## Al4NP3 [R3m], (11-20) surface, 7.4 Å film
DFT (PBEsol) results
average nearest-neighbor distance: 2.152 Å
extent of the slab's atomic coordinates along the surface normal: 6.297 Å
shortest interatomic distance: 1.815 Å

## BaAg2InSe4 [I-42m], (100) surface, 7.2 Å film
DFT (r2SCAN) results
specific surface energy: 0.39 J m⁻²

## Ca2Co4Ga5Ge [Cm], middle pair
r2SCAN+rVV10 results
near-Fermi-level density of states (DOS, window half-width ≈ 0.4 eV): 0.592 states/eV per atom
pair association energy (negative favors association): -0.173 eV

## BaSrMn$_{2}$O$_{5}$ [No. 123], nickel dopant on a manganese site (Ni$_{Mn}$), 1 in every 8 substituted
hybrid DFT (HSE06) results
remark: not the ground state; doubtful: it includes the strain energy of another functional's geometry
substitution energy E$_{sub}$: 2.34 eV